Simulation summary

the aqueous equilibrium [Zn(NH3)(H2O)5]²⁺ + NH3 ⇌ [Zn(NH3)2(H2O)4]²⁺ + H2O
functional: r2SCAN-D4/SMD//B3LYP-D4 with no outer waters
remark: the same calculation in ωB97M-V/SMD missed its lab check; the method's mean absolute error on like measurements is 8.8 log units
log₁₀ K_bind (25 °C): 4.1

[Ni(H2O)6]^2+ + C3H4N2 <=> [Ni(C3H4N2)(H2O)5]^2+ + H2O (aqueous), ligand, in any protonation state: imidazole
functional: ωB97M-V/SMD//B3LYP-D4 with 12 explicit outer waters
remark: this method missed its lab check; the method's mean absolute error on like measurements is 1.8 log units
log₁₀ K_bind (25 °C): 5.4
Δ_rG° at 25 °C: -30.5 kJ mol⁻¹

aqueous equilibrium [Bi(H2O)8]³⁺ + C2H4O7P2⁴⁻ ⇌ [Bi(C2H5O7P2)(OH)(H2O)4]⁻ + 3 H2O, ligand, in any protonation state: 1-hydroxyethane-1,1-diphosphonate
functional: ωB97M-V/SMD//B3LYP-D4 with 12 explicit outer waters
remark: this method missed its lab check; the method's mean absolute error on like measurements is 1.8 log units
log₁₀ K_bind (25 °C): 22.1
Δ_rG° at 25 °C: -125.9 kJ mol⁻¹

[Zn(H2O)6]^2+ + C7H6N2 <=> [Zn(C7H6N2)(H2O)5]^2+ + H2O (aqueous), ligand, in any protonation state: benzimidazole
functional: r2SCAN-D4/SMD//B3LYP-D4 with no outer waters
remark: the same calculation in ωB97M-V/SMD missed its lab check; the method's mean absolute error on like measurements is 8.8 log units
log₁₀ K_bind (25 °C): 2.1

aqueous equilibrium [Fe(CN)4(H2O)2]⁻ + CN⁻ ⇌ [Fe(CN)5(H2O)]²⁻ + H2O, ligand, in any protonation state: cyanide
functional: PBE0-D3(BJ)/SMD//B3LYP-D4 with no outer waters
remark: the same calculation in ωB97M-V/SMD missed its lab check; the method's mean absolute error on like measurements is 8.8 log units
log₁₀ K_bind (25 °C): 16.1

[Cu(H2O)4]⁺(aq) + NH2OH(aq) ⇌ [Cu(NH2OH)(H2O)3]⁺(aq) + H2O, ligand, in any protonation state: hydroxylamine
functional: LC-ωPBE-D3(BJ)/SMD//B3LYP-D4 with no outer waters
remark: the same calculation in ωB97M-V/SMD missed its lab check; the method's mean absolute error on like measurements is 8.8 log units
log₁₀ K_bind (25 °C): 5.7

the aqueous equilibrium [AuBr3(H2O)] + Br⁻ ⇌ [AuBr4]⁻ + H2O
functional: DLPNO-CCSD(T)/CBS//B3LYP-D4 plus ωB97M-V/SMD solvation with no outer waters
remark: the same calculation in ωB97M-V/SMD missed its lab check; the method's mean absolute error on like measurements is 9.5 log units
log₁₀ K_bind (25 °C): 16.9

reaction of [Cd(H2O)7]²⁺ with H2PO4⁻ in water to give [Cd(H2PO4)(H2O)5]⁺ and 2 H2O, ligand, in any protonation state: phosphate
functional: DLPNO-CCSD(T)/CBS//B3LYP-D4 plus ωB97M-V/SMD solvation with no outer waters
remark: the same calculation in ωB97M-V/SMD missed its lab check; the method's mean absolute error on like measurements is 9.5 log units
log₁₀ K_bind (25 °C): 6.2